Compound	Space group	Functional	Theoretical band gap [eV]
WN	P63mc	HISS+SOC	0.0